Computed values

Crystal	Case	Theory	Remark	C_Q(¹⁷O) [MHz]
a-InGaZnO₄ cooled at a rate of 270 × 10¹² K/s	O atom (bonded to 2 Ga and 2 Zn; 3.60 Å from the defect) at an O vacancy holding one H (charge -1; as H on metal; the missing O was bonded to 1 In, 1 Ga and 2 Zn; nearest metals Zn at 1.8 Å, In at 2.0 Å, Ga at 2.2 Å, Zn at 2.3 Å and In at 3.4 Å)	HSE06 on r²SCAN geometries	such values missed their lab check; a learned potential made the glass; it may ionize in a larger cell; metals trap two of the electrons, and in HSE06 such forms are almost never as stable as charge +1; includes a lasting rearrangement of the glass	4.52